Relaxed structures from a DFT study of interstitial H near the interface of HfO2 on In-terminated InAs(001)

They can include metastable forms and reference structures, such as a clean host or a free molecule. Learned potentials proposed many of the starting structures, and made any amorphous part.

A periodic cell (As40H3Hf42In48O95, net moment 1 μB), relaxed in r2SCAN:
228
Lattice="12.2171 0 0 0 12.2171 0 -0.5656 0.4822 28.2393" pbc="T T T"
O 0.86 0.737 0.039
In 12.025 2.76 0.236
In 5.897 3.259 0.2
In 8.618 6.887 0.406
In 9.293 11.905 0.442
In 2.862 0.126 0.703
In 2.757 6.528 0.759
As 10.668 7.966 1.604
As 1.204 4.631 1.704
As 7.369 4.899 1.701
As 10.366 1.619 1.85
As 7.356 10.79 1.779
As 4.566 1.677 1.921
As 4.531 8.035 1.861
As 1.314 10.698 2.014
In 2.891 3.244 3.243
In 11.904 6.226 3.204
In 9.029 9.292 3.243
In 8.851 3.3 3.267
In 5.973 0.107 3.433
In 12.002 0.131 3.358
In 5.896 6.335 3.359
In 2.903 9.289 3.503
As 1.354 1.712 4.796
As 10.439 4.734 4.823
As 4.345 4.782 4.837
As 1.278 7.68 4.819
As 7.489 7.824 4.839
As 7.447 1.727 4.885
As 10.445 10.843 4.867
As 4.423 10.857 4.978
In 12.029 3.212 6.333
In 12.02 9.283 6.336
In 2.836 0.207 6.394
In 8.957 0.168 6.413
In 5.87 3.244 6.377
In 2.804 6.244 6.415
In 8.944 6.268 6.384
In 5.974 9.305 6.436
As 4.333 1.747 7.928
As 10.53 1.679 7.885
As 1.275 4.738 7.941
As 7.379 4.783 7.906
As 4.382 7.774 7.888
As 10.481 7.79 7.886
As 1.341 10.82 7.857
As 7.475 10.84 7.971
In 8.983 3.25 9.343
In 5.857 0.161 9.404
In 2.869 9.307 9.427
In 11.962 12.25 9.419
In 2.848 3.288 9.516
In 5.828 6.258 9.503
In 11.996 6.319 9.475
In 9.058 9.325 9.518
As 7.449 1.716 10.803
As 1.262 1.65 10.87
As 10.414 4.795 10.952
As 7.424 7.781 10.978
As 1.308 7.856 10.976
As 4.419 10.797 10.966
As 4.213 4.916 11.096
As 10.741 10.612 11.069
In 9.005 12.243 12.136
In 5.946 3.329 12.283
In 11.934 3.178 12.371
In 2.809 12.35 12.366
In 8.874 6.255 12.576
In 6.011 9.343 12.582
In 2.603 6.53 12.914
In 0.297 8.998 13.237
As 4.488 1.676 13.649
As 10.22 1.686 13.718
As 7.742 10.842 13.912
As 1.198 4.546 14.057
As 7.336 4.649 14.108
H 1.422 7.769 14.115
As 10.429 7.617 14.226
As 4.421 7.993 14.22
As 1.554 11.127 14.306
In 6.002 12.374 15.107
In 3.103 3.165 15.242
In 11.796 0.443 15.329
In 8.521 2.694 15.504
In 11.459 5.526 15.517
In 5.646 6.079 15.506
In 9.354 9.491 15.721
In 3.264 9.747 15.945
O 11.055 10.796 16.037
O 3.927 4.921 16.052
O 10.025 4.116 16.158
O 5.201 10.831 16.232
O 6.693 1.707 16.441
O 2.746 1.712 16.621
O -0.139 2.021 16.783
H 8.171 9.354 16.969
O 9.442 1.662 17.187
O 1.572 9.263 17.309
O 10.892 8.359 17.584
O 11.77 5.36 17.693
O 5.62 6.339 17.655
O 8.423 6.542 17.665
Hf -0.266 10.108 17.73
Hf 10.702 3.218 17.842
O 4.137 9.075 17.815
Hf 1.458 1.698 18.022
Hf 3.861 5.307 18.063
Hf 5.694 10.378 18.182
Hf 5.841 1.829 18.275
O 4.698 3.376 18.295
O 0.784 11.952 18.285
O 2.276 3.93 18.542
Hf 10.233 6.722 18.501
O 7.535 11.406 18.544
O 4.908 12.3 18.493
O 10.122 10.897 18.623
O 2.289 6.552 18.691
Hf 9.087 0.494 18.813
Hf 7.071 6.811 19.011
O 6.904 8.889 19.027
Hf 2.578 8.689 19.074
O 0.111 3.089 19.21
O 9.743 4.597 19.166
O 7.558 2.041 19.263
Hf 0.762 5.165 19.435
O 2.598 1.306 19.68
O 10.027 2.128 19.651
O 0.459 9.623 19.673
Hf 8.643 9.961 19.73
O 2.895 10.604 19.75
O 9.025 7.782 19.869
O 4.357 5.131 20.041
O 11.757 6.869 19.972
O 7.225 5.076 20.086
Hf 3.471 3.236 20.226
O 4.34 7.919 20.177
O 5.331 10.472 20.246
Hf 8.464 3.509 20.329
O 5.05 1.914 20.418
Hf 1.215 11.507 20.396
Hf 4.232 12.141 20.456
O 11.721 12.53 20.573
O 8.993 11.852 20.762
O 2.136 4.918 20.985
Hf 11.536 2.382 21.109
O 1.84 7.87 21.111
O 10.223 9.541 21.242
Hf -0.059 8.42 21.266
O -0.295 4.547 21.389
Hf 3.459 6.522 21.408
O 6.878 7.309 21.473
Hf 5.614 8.915 21.487
O 7.673 9.77 21.699
O 1.227 2.532 21.825
O 2.64 12.179 21.825
O 5.804 12.364 21.893
O 9.722 3.238 21.997
O 6.972 3.295 22.035
O 8.877 5.857 22.044
Hf 8.875 7.961 22.015
Hf 10.571 11.517 22.089
O 0.399 10.462 22.168
O 3.725 2.931 22.271
Hf 6.9 5.314 22.333
O 4.994 5.619 22.509
Hf 5.504 1.978 22.59
O 10.857 7.45 22.65
O 11.191 1.171 22.715
Hf 10.563 5.106 22.808
O 4.226 8.071 22.769
Hf 1.417 4.476 22.881
Hf 7.155 11.42 23.14
Hf 2.317 1.463 23.216
O 5.584 10.122 23.222
O 2.73 5.893 23.314
O 9.036 12.267 23.424
O 0.088 5.649 23.832
Hf 9.834 1.959 23.977
O 8.603 8.066 23.977
O 10.84 10.627 24.047
O 4.082 1.068 24.091
O 6.695 1.073 24.078
O 11.101 3.522 24.128
O 1.886 3.17 24.319
O 6.854 5.361 24.348
O 1.021 0.434 24.352
Hf 4.528 6.154 24.426
Hf 0.727 10.599 24.366
Hf 4.268 9.268 24.545
O 9.831 5.748 24.679
O 0.387 8.594 24.691
O 2.746 10.591 24.708
Hf 10.594 7.84 24.805
O 8.384 3.041 24.878
O 7.755 10.544 24.949
O 5.762 7.829 25.057
O 3.195 7.663 25.253
O 4.138 4.548 25.421
O 10.633 0.964 25.528
Hf 9.606 11.216 25.647
Hf 11.589 4.822 25.713
Hf 7.476 8.598 25.716
Hf 7.001 1.836 25.936
Hf 8.256 4.887 25.879
O 9.709 9.146 26.042
O 5.056 10.451 26.041
Hf 3.917 12.261 25.986
Hf 1.356 7.382 26.095
O 1.379 5.351 26.181
Hf 0.334 1.01 26.29
Hf 2.537 3.676 26.289
O 11.532 6.832 26.251
O 0.22 11.116 26.318
O 2.426 1.445 26.512
O 8.212 0.501 26.636
O 0.272 3.134 26.566
O 8.099 6.771 26.608
O 5.277 1.278 26.684
O 6.909 3.653 26.96
O 10.033 4.346 26.963
H 2.904 6.725 27.409
O 1.02 8.461 27.738
O 6.927 8.913 27.659
O 10.081 11.19 27.664
O 3.505 11.49 27.845
O 3.372 4.072 27.99
In -0.408 10.021 28.162
In 5.177 10.112 28.205

A periodic cell (As40H3Hf42In48O95, charge -1), relaxed in r2SCAN:
228
Lattice="12.2171 0 0 0 12.2171 0 -0.5656 0.4822 28.2393" pbc="T T T"
O 0.882 0.731 0.043
In 5.888 3.245 0.203
In 12.039 2.746 0.25
In 8.601 6.869 0.416
In 9.279 11.891 0.439
In 2.848 0.078 0.754
In 2.755 6.499 0.752
As 10.652 7.954 1.593
As 1.196 4.62 1.705
As 7.348 4.886 1.691
As 10.351 1.605 1.831
As 7.344 10.78 1.773
As 4.553 1.662 1.912
As 4.513 8.017 1.853
As 1.267 10.655 2.009
In 2.88 3.222 3.241
In 8.827 3.279 3.248
In 11.884 6.217 3.193
In 9.006 9.272 3.238
In 11.969 0.104 3.348
In 5.953 0.094 3.426
In 5.876 6.317 3.354
In 2.855 9.245 3.489
As 1.335 1.673 4.763
As 10.412 4.719 4.783
As 4.323 4.768 4.827
As 1.244 7.65 4.829
As 7.463 7.808 4.825
As 7.423 1.717 4.87
As 4.367 10.839 4.921
As 10.411 10.827 4.864
In 12.012 3.196 6.267
In 11.973 9.258 6.329
In 2.805 0.168 6.37
In 8.914 0.153 6.402
In 5.842 3.225 6.363
In 2.779 6.211 6.415
In 8.921 6.241 6.353
In 5.906 9.299 6.375
As 10.501 1.696 7.827
As 1.32 10.776 7.844
As 4.293 1.717 7.899
As 1.244 4.682 7.905
As 7.362 4.761 7.885
As 10.444 7.749 7.875
As 4.355 7.766 7.868
As 7.362 10.848 7.912
In 8.969 3.239 9.324
In 11.963 12.294 9.317
In 11.973 6.26 9.433
In 2.821 9.246 9.429
In 8.889 9.259 9.388
In 5.791 12.369 9.399
In 2.782 3.219 9.471
In 5.835 6.271 9.457
As 7.401 1.725 10.775
As 10.51 10.716 10.817
As 1.218 1.62 10.899
As 4.254 4.822 11.003
As 10.372 4.791 10.953
As 1.264 7.773 10.975
As 7.379 7.759 11.013
As 4.344 10.783 10.973
In 8.901 12.256 12.114
In 6.015 3.374 12.298
In 11.896 3.19 12.369
In 2.84 12.408 12.404
In 2.706 6.328 12.627
In 8.888 6.275 12.631
In 5.924 9.328 12.584
In -0.165 9.361 12.623
As 4.565 1.713 13.643
As 10.185 1.662 13.708
As 7.73 10.777 13.89
As 1.209 4.562 14.031
H 1.015 10.43 14.123
As 7.328 4.692 14.17
As 10.575 7.601 14.175
As 4.221 7.982 14.169
As 1.847 11.591 14.729
In 6.047 12.355 15.096
In 3.109 3.168 15.211
In 11.717 0.522 15.421
In 8.512 2.688 15.515
In 11.447 5.485 15.516
In 5.56 6.123 15.467
In 9.429 9.431 15.663
In 3.33 9.766 16.011
O 11.099 10.805 16.033
O 3.892 4.926 16.07
O 9.996 4.103 16.198
O 5.298 10.798 16.252
O 6.72 1.678 16.461
O 2.808 1.759 16.657
O -0.091 2.111 16.802
H 8.275 9.389 16.953
O 9.517 1.611 17.182
O 1.597 9.258 17.328
O 5.619 6.358 17.647
O 10.928 8.362 17.596
O 11.78 5.342 17.711
O 8.447 6.544 17.665
Hf -0.239 10.115 17.725
Hf 10.711 3.226 17.872
O 4.168 9.076 17.851
Hf 1.496 1.733 18.036
Hf 3.877 5.311 18.07
Hf 5.737 10.378 18.202
Hf 5.852 1.83 18.278
O 4.729 3.393 18.314
O 0.799 11.98 18.296
Hf 10.256 6.725 18.503
O 4.927 12.295 18.503
O 2.294 3.927 18.564
O 10.154 10.901 18.636
O 7.563 11.402 18.568
O 2.304 6.552 18.71
Hf 9.113 0.492 18.822
Hf 7.085 6.807 18.994
O 6.936 8.884 19.03
Hf 2.589 8.691 19.096
O 7.578 2.05 19.25
O 0.126 3.096 19.242
O 9.755 4.609 19.195
Hf 0.775 5.166 19.452
O 2.621 1.316 19.694
O 10.034 2.136 19.663
O 0.476 9.633 19.682
Hf 8.677 9.956 19.734
O 2.909 10.611 19.76
O 9.047 7.777 19.876
O 11.779 6.874 19.977
O 4.371 5.141 20.057
O 7.23 5.08 20.084
Hf 3.501 3.246 20.239
O 4.349 7.923 20.195
Hf 8.469 3.515 20.339
O 5.347 10.468 20.263
O 5.072 1.912 20.426
Hf 1.227 11.52 20.396
Hf 4.248 12.14 20.463
O 11.73 12.538 20.585
O 9.012 11.848 20.776
O 2.15 4.918 21.002
Hf 11.546 2.387 21.125
O 1.851 7.878 21.124
O 10.239 9.54 21.249
Hf -0.05 8.428 21.271
O -0.283 4.555 21.403
Hf 3.467 6.525 21.422
O 6.888 7.308 21.486
Hf 5.627 8.912 21.502
O 7.689 9.767 21.706
O 1.231 2.533 21.846
O 2.653 12.184 21.83
O 5.82 12.361 21.899
O 9.73 3.24 22.007
O 6.98 3.298 22.039
O 8.882 5.852 22.049
Hf 8.884 7.957 22.019
Hf 10.586 11.519 22.099
O 0.41 10.467 22.172
O 3.741 2.929 22.279
Hf 6.904 5.317 22.34
O 4.997 5.618 22.521
Hf 5.518 1.973 22.598
O 10.865 7.445 22.649
O 11.196 1.172 22.727
Hf 10.567 5.106 22.817
O 4.236 8.071 22.782
Hf 1.422 4.481 22.894
Hf 7.171 11.414 23.143
Hf 2.329 1.463 23.228
O 5.596 10.122 23.233
O 2.734 5.898 23.329
O 9.048 12.265 23.438
O 0.091 5.653 23.844
Hf 9.844 1.958 23.991
O 8.613 8.062 23.98
O 10.849 10.62 24.048
O 4.097 1.064 24.093
O 6.708 1.071 24.081
O 11.112 3.522 24.133
O 1.026 0.429 24.349
O 1.899 3.174 24.323
O 6.855 5.362 24.352
Hf 4.537 6.154 24.438
Hf 0.735 10.596 24.371
Hf 4.278 9.27 24.557
O 9.834 5.746 24.683
O 0.396 8.589 24.686
O 2.754 10.59 24.712
Hf 10.602 7.836 24.806
O 8.388 3.042 24.878
O 7.764 10.538 24.952
O 5.773 7.828 25.064
O 3.206 7.665 25.262
O 4.143 4.547 25.429
O 10.644 0.963 25.536
Hf 9.614 11.216 25.647
Hf 11.588 4.818 25.724
Hf 7.486 8.593 25.726
Hf 7.005 1.836 25.937
Hf 8.26 4.882 25.89
O 9.721 9.143 26.044
Hf 3.92 12.263 25.999
Hf 1.362 7.373 26.092
O 5.06 10.451 26.053
O 1.377 5.343 26.184
Hf 0.349 1.003 26.298
Hf 2.538 3.671 26.296
O 11.534 6.83 26.255
O 0.22 11.11 26.316
O 2.431 1.452 26.486
O 8.217 0.5 26.628
O 0.27 3.127 26.57
O 8.105 6.767 26.61
O 5.282 1.278 26.693
O 6.911 3.65 26.959
O 10.028 4.344 26.964
H 2.899 6.716 27.398
O 1.021 8.45 27.729
O 6.925 8.904 27.66
O 10.076 11.187 27.659
O 3.491 11.487 27.845
O 3.366 4.084 27.993
In -0.427 9.993 28.152
In 5.166 10.097 28.215

A periodic cell (As40H3Hf42In48O95, charge +1), relaxed in r2SCAN:
228
Lattice="12.2171 0 0 0 12.2171 0 -0.5656 0.4822 28.2393" pbc="T T T"
O 0.872 0.739 0.046
In 12.033 2.761 0.243
In 5.896 3.264 0.209
In 8.623 6.884 0.409
In 9.292 11.905 0.45
In 2.862 0.114 0.726
In 2.763 6.521 0.757
As 10.671 7.964 1.605
As 1.21 4.63 1.706
As 7.377 4.899 1.703
As 10.368 1.62 1.847
As 7.359 10.787 1.783
As 4.568 1.677 1.923
As 4.536 8.032 1.854
As 1.31 10.691 2.026
In 2.897 3.242 3.237
In 11.908 6.225 3.194
In 9.033 9.291 3.237
In 8.859 3.3 3.26
In 5.981 0.113 3.426
In 12.006 0.139 3.352
In 5.906 6.344 3.351
In 2.908 9.279 3.493
As 1.358 1.713 4.798
As 10.448 4.732 4.816
As 4.349 4.792 4.822
As 1.281 7.677 4.814
As 7.497 7.828 4.842
As 7.459 1.728 4.882
As 10.451 10.848 4.859
As 4.43 10.853 4.963
In 12.036 3.22 6.319
In 5.88 3.26 6.335
In 12.029 9.292 6.302
In 2.839 0.187 6.366
In 8.974 0.175 6.394
In 2.803 6.237 6.391
In 8.954 6.264 6.362
In 5.984 9.324 6.415
As 10.54 1.686 7.881
As 4.331 1.759 7.875
As 1.271 4.754 7.945
As 7.397 4.775 7.892
As 4.384 7.781 7.864
As 10.52 7.774 7.864
As 1.352 10.799 7.859
As 7.491 10.85 7.967
In 5.872 0.217 9.329
In 8.997 3.256 9.327
In 2.818 3.247 9.447
In 5.855 6.285 9.427
In 2.867 9.266 9.405
In 9.057 9.271 9.436
In -0.188 12.302 9.37
In 11.997 6.319 9.482
As 7.453 1.729 10.794
As 1.267 1.666 10.897
As 4.369 10.876 10.882
As 4.301 4.826 10.996
As 10.403 4.807 10.958
As 1.322 7.843 11.044
As 7.458 7.756 10.966
As 10.648 10.717 10.984
In 6.282 9.712 12.23
In 8.952 12.292 12.182
In 5.993 3.316 12.304
In 11.901 3.179 12.366
In 2.823 12.392 12.394
In 2.679 6.221 12.599
In 8.938 6.293 12.615
In -0.014 9.377 12.771
H 4.867 8.543 13.451
As 4.512 1.687 13.672
As 10.213 1.697 13.744
As 1.21 4.516 14.043
As 7.793 10.815 13.994
As 7.362 4.689 14.118
As 10.61 7.642 14.169
As 1.51 11.089 14.246
As 3.989 7.739 14.414
In 6.005 12.355 15.11
In 11.792 0.433 15.336
In 3.098 3.143 15.262
In 8.515 2.711 15.521
In 11.514 5.52 15.527
In 5.641 6.022 15.537
In 9.523 9.271 15.891
In 3.185 9.822 16.013
O 10.052 4.133 16.145
O 3.911 4.893 16.077
O 11.089 10.782 16.054
O 5.142 10.813 16.21
O 6.687 1.7 16.439
O 2.73 1.682 16.625
O -0.141 2.011 16.787
H 8.099 9.379 16.851
O 9.434 1.683 17.191
O 1.552 9.263 17.337
O 10.85 8.367 17.553
O 11.782 5.371 17.692
O 5.616 6.331 17.662
O 8.425 6.558 17.655
Hf 10.704 3.223 17.842
O 4.118 9.08 17.826
Hf -0.253 10.158 17.774
Hf 1.453 1.702 18.038
Hf 3.857 5.295 18.09
Hf 5.685 10.371 18.181
Hf 5.836 1.82 18.282
O 4.691 3.363 18.3
O 0.778 11.948 18.286
Hf 10.227 6.708 18.52
O 7.526 11.41 18.533
O 4.9 12.289 18.49
O 2.271 3.918 18.554
O 10.106 10.887 18.618
O 2.287 6.545 18.701
Hf 9.076 0.499 18.816
Hf 7.074 6.816 19.015
O 6.913 8.894 19
Hf 2.573 8.679 19.109
O 0.104 3.092 19.208
O 9.745 4.609 19.157
O 7.553 2.039 19.269
Hf 0.76 5.165 19.452
O 10.024 2.136 19.65
O 2.59 1.289 19.688
O 0.453 9.622 19.696
Hf 8.628 9.969 19.748
O 2.886 10.601 19.764
O 9.02 7.782 19.869
O 11.755 6.879 19.971
O 4.356 5.114 20.057
O 7.229 5.079 20.078
Hf 3.462 3.22 20.246
O 4.335 7.914 20.183
O 5.331 10.459 20.239
Hf 8.46 3.51 20.334
O 5.043 1.902 20.421
Hf 1.22 11.509 20.44
Hf 4.234 12.132 20.463
O 11.722 12.529 20.568
O 8.994 11.858 20.752
O 2.133 4.92 20.994
Hf 11.534 2.382 21.114
O 1.837 7.867 21.12
O 10.218 9.542 21.248
Hf -0.063 8.423 21.289
O -0.298 4.548 21.386
Hf 3.459 6.515 21.424
O 6.872 7.31 21.467
Hf 5.608 8.913 21.504
O 7.667 9.772 21.702
O 1.234 2.53 21.82
O 2.65 12.175 21.841
O 5.801 12.356 21.899
O 9.721 3.241 21.995
O 6.97 3.295 22.029
O 8.873 5.857 22.042
Hf 8.87 7.961 22.024
Hf 10.564 11.519 22.098
O 0.4 10.463 22.177
O 3.73 2.931 22.281
Hf 6.898 5.311 22.342
O 4.994 5.622 22.518
Hf 5.505 1.971 22.599
O 11.19 1.171 22.714
O 10.85 7.447 22.652
Hf 10.557 5.106 22.812
O 4.219 8.07 22.775
Hf 1.411 4.478 22.89
Hf 2.317 1.467 23.234
O 5.58 10.117 23.231
Hf 7.148 11.422 23.166
O 2.728 5.888 23.322
O 9.03 12.273 23.412
O 0.083 5.653 23.832
Hf 9.836 1.957 23.986
O 8.597 8.066 23.98
O 4.084 1.068 24.094
O 6.693 1.071 24.087
O 11.105 3.521 24.123
O 10.836 10.634 24.05
O 1.882 3.172 24.322
O 6.854 5.358 24.35
O 1.016 0.433 24.355
Hf 4.529 6.151 24.438
Hf 0.722 10.599 24.387
Hf 4.262 9.266 24.559
O 9.827 5.745 24.679
O 0.38 8.591 24.692
O 2.742 10.59 24.72
Hf 10.589 7.836 24.814
O 8.383 3.039 24.879
O 7.756 10.546 24.961
O 5.759 7.826 25.064
O 3.192 7.659 25.256
O 4.14 4.542 25.425
O 10.634 0.962 25.532
Hf 11.587 4.819 25.716
Hf 7.471 8.597 25.726
Hf 9.609 11.216 25.664
Hf 7.002 1.837 25.947
Hf 8.257 4.884 25.889
O 9.707 9.144 26.048
O 5.056 10.448 26.049
Hf 3.917 12.261 25.998
Hf 1.352 7.379 26.099
O 1.375 5.348 26.18
Hf 0.338 1.013 26.3
Hf 2.538 3.676 26.297
O 11.528 6.828 26.257
O 0.214 11.116 26.327
O 2.426 1.449 26.501
O 8.216 0.501 26.642
O 0.268 3.133 26.569
O 8.101 6.771 26.609
O 5.278 1.276 26.691
O 6.911 3.653 26.967
O 10.03 4.345 26.963
H 2.9 6.724 27.403
O 1.019 8.459 27.741
O 6.928 8.911 27.665
O 10.082 11.188 27.675
O 3.504 11.492 27.852
O 3.371 4.082 27.994
In -0.407 10.016 28.174
In 5.178 10.112 28.212

A periodic cell (As40H3Hf42In48O95, charge +1), relaxed in r2SCAN:
228
Lattice="12.2171 0 0 0 12.2171 0 -0.5656 0.4822 28.2393" pbc="T T T"
O 0.876 0.738 0.047
In 12.035 2.758 0.245
In 5.894 3.257 0.207
In 8.617 6.881 0.41
In 9.29 11.895 0.449
In 2.859 0.106 0.732
In 2.765 6.509 0.751
As 10.669 7.957 1.604
As 1.212 4.622 1.707
As 7.375 4.889 1.703
As 10.368 1.611 1.845
As 7.358 10.777 1.784
As 4.567 1.669 1.924
As 4.534 8.019 1.854
As 1.306 10.679 2.025
In 2.894 3.23 3.241
In 11.904 6.214 3.192
In 9.03 9.277 3.239
In 8.853 3.284 3.259
In 5.977 0.1 3.427
In 12 0.125 3.352
In 5.899 6.327 3.353
In 2.899 9.258 3.491
As 1.356 1.694 4.799
As 10.445 4.716 4.812
As 4.348 4.771 4.832
As 1.273 7.661 4.821
As 7.492 7.81 4.841
As 7.458 1.709 4.885
As 10.448 10.831 4.864
As 4.427 10.829 4.955
In 5.875 3.231 6.346
In 12.026 3.198 6.316
In 12.018 9.271 6.313
In 2.833 0.154 6.357
In 8.966 0.151 6.401
In 2.801 6.221 6.393
In 8.946 6.241 6.358
In 5.981 9.305 6.417
As 4.347 1.691 7.875
As 10.537 1.662 7.884
As 1.264 4.731 7.94
As 7.396 4.75 7.895
As 4.381 7.764 7.87
As 10.481 7.77 7.871
As 1.352 10.773 7.865
As 7.485 10.824 7.975
In 8.994 3.23 9.333
In 2.806 3.175 9.398
In 5.887 6.295 9.425
In 2.9 9.278 9.419
In 12.027 12.275 9.372
In 5.863 12.365 9.377
In 11.964 6.299 9.452
In 9.015 9.247 9.479
As 7.455 1.694 10.796
As 1.266 1.637 10.9
As 4.335 4.742 10.927
As 10.409 4.781 10.961
As 1.289 7.849 11.021
As 7.42 7.758 11.018
As 10.656 10.682 10.985
As 4.409 10.807 10.955
In 8.941 12.238 12.176
In 5.995 3.258 12.324
In 2.461 5.932 12.316
In 11.876 3.125 12.37
In 2.822 12.344 12.382
In 6.055 9.436 12.533
In 8.916 6.258 12.599
In -0.041 9.351 12.809
H 3.564 7.359 13.582
As 4.506 1.645 13.684
As 10.191 1.662 13.741
As 7.788 10.788 13.975
As 1.19 4.457 14.08
As 7.343 4.668 14.118
As 10.555 7.642 14.178
As 1.497 11.077 14.252
As 4.577 8.183 14.399
In 6.055 12.354 15.123
In 11.791 0.441 15.341
In 3.165 3.154 15.28
In 8.52 2.714 15.52
In 11.488 5.549 15.527
In 5.667 6.058 15.55
In 9.463 9.353 15.847
O 3.915 4.957 16.047
In 3.196 9.859 16.025
O 10.051 4.139 16.14
O 11.075 10.795 16.053
O 5.169 10.846 16.24
O 6.695 1.716 16.446
O 2.737 1.698 16.628
O -0.137 2.029 16.779
H 8.119 9.346 16.926
O 9.442 1.689 17.192
O 1.557 9.276 17.331
O 10.855 8.375 17.549
O 11.78 5.382 17.685
O 5.619 6.349 17.67
O 8.42 6.562 17.661
Hf 10.707 3.235 17.841
O 4.122 9.1 17.833
Hf -0.263 10.149 17.765
Hf 1.451 1.707 18.034
Hf 3.853 5.32 18.081
Hf 5.689 10.39 18.2
Hf 5.837 1.841 18.285
O 4.691 3.386 18.274
O 0.778 11.959 18.283
O 2.273 3.942 18.544
Hf 10.225 6.727 18.513
O 7.532 11.417 18.541
O 4.904 12.311 18.5
O 10.112 10.9 18.623
O 2.285 6.564 18.7
Hf 9.081 0.51 18.819
Hf 7.074 6.826 19.027
O 6.901 8.904 19.032
Hf 2.575 8.696 19.109
O 0.109 3.102 19.206
O 9.747 4.618 19.155
O 7.558 2.051 19.269
Hf 0.759 5.178 19.449
O 10.028 2.147 19.649
O 2.594 1.316 19.686
O 0.456 9.629 19.69
Hf 8.632 9.978 19.748
O 2.886 10.621 19.758
O 9.022 7.793 19.868
O 4.356 5.135 20.045
O 11.755 6.889 19.967
O 7.228 5.085 20.081
Hf 3.462 3.24 20.239
O 4.333 7.93 20.184
Hf 8.465 3.522 20.334
O 5.324 10.481 20.253
O 5.048 1.93 20.416
Hf 1.214 11.514 20.434
Hf 4.229 12.156 20.466
O 11.722 12.541 20.569
O 8.995 11.868 20.756
O 2.135 4.931 20.989
Hf 11.536 2.391 21.114
O 1.838 7.879 21.122
O 10.219 9.55 21.248
Hf -0.063 8.43 21.286
O -0.296 4.56 21.384
Hf 3.461 6.528 21.422
O 6.875 7.317 21.468
Hf 5.613 8.925 21.499
O 7.67 9.782 21.705
O 1.23 2.542 21.825
O 2.64 12.189 21.836
O 5.8 12.378 21.898
O 9.725 3.25 21.995
O 6.975 3.305 22.034
O 8.876 5.865 22.04
Hf 8.872 7.969 22.024
Hf 10.565 11.528 22.099
O 0.399 10.47 22.174
O 3.725 2.941 22.276
Hf 6.901 5.32 22.344
O 4.995 5.625 22.513
Hf 5.505 1.989 22.601
O 11.19 1.18 22.715
O 10.851 7.455 22.651
Hf 10.559 5.113 22.812
O 4.227 8.076 22.774
Hf 1.413 4.487 22.888
Hf 2.314 1.476 23.233
O 5.578 10.132 23.227
Hf 7.146 11.434 23.163
O 2.73 5.899 23.319
O 9.031 12.28 23.417
O 0.084 5.66 23.834
Hf 9.839 1.964 23.989
O 8.599 8.069 23.98
O 10.838 10.641 24.049
O 4.082 1.079 24.093
O 6.69 1.08 24.089
O 11.106 3.528 24.124
O 1.881 3.182 24.322
O 1.014 0.439 24.353
O 6.85 5.366 24.352
Hf 4.531 6.158 24.435
Hf 0.725 10.605 24.384
Hf 4.265 9.273 24.556
O 9.828 5.75 24.679
O 0.381 8.597 24.691
O 2.745 10.597 24.715
Hf 10.59 7.84 24.813
O 8.384 3.044 24.881
O 7.756 10.551 24.957
O 5.762 7.833 25.062
O 3.194 7.666 25.254
O 4.138 4.549 25.424
O 10.635 0.967 25.534
Hf 11.586 4.824 25.718
Hf 7.473 8.602 25.725
Hf 9.608 11.22 25.66
Hf 7.004 1.841 25.948
Hf 8.258 4.888 25.89
O 9.708 9.148 26.045
O 5.057 10.454 26.048
Hf 3.918 12.269 25.997
Hf 1.355 7.383 26.095
O 1.374 5.352 26.183
Hf 0.34 1.015 26.3
Hf 2.538 3.681 26.296
O 11.528 6.833 26.256
O 0.22 11.118 26.326
O 2.427 1.455 26.497
O 8.216 0.502 26.643
O 0.267 3.135 26.572
O 8.101 6.774 26.609
O 5.278 1.284 26.694
O 6.911 3.657 26.967
O 10.03 4.35 26.964
H 2.907 6.725 27.398
O 1.021 8.456 27.74
O 6.926 8.91 27.665
O 10.084 11.187 27.672
O 3.501 11.493 27.848
O 3.371 4.083 27.995
In -0.407 10.013 28.166
In 5.174 10.11 28.209
